DFT results

formula, case, theory, Bader charge on the reacting Cu atom in the transition state [e], Bader charge on the reacting C atom in the transition state [e], Bader charge on the reacting S atom in the transition state [e]
bare Cu(100) surface, "reaction BuSH → SH* + C4H9* (BuSH = butanethiol), A = 1.01 nm² per cell", r2SCAN+rVV10, 0.06, -0.06, -0.39